First-principles data

compound, symmetry, theory, formation energy [eV/atom]
Ti4Ta7Mn, "P4_2/mmc, tetragonal", r2SCAN, 0.06
Pt2CuGa, I4/mmm, r2SCAN, -0.52
BaSr2Mn4Hg2As4, "Cmmm, orthorhombic", r2SCAN, -0.83
ThZr3Ir4, "Pmm2, orthorhombic", r2SCAN, -0.92